Calculated properties

HSE06 gives a free-standing 2D crystal of W₂Se₃Te (remark: doubtful) an E_vac − E_CBM of 5.1 eV. HSE12s gives a neutral iridium vacancy in BaIrRhP₂ in I4̄m2, No. 119 (calculated in a cell of 25 atoms) a density of states N(E) averaged over approximately E_F ± 0.4 eV of 0.429 states/eV per atom.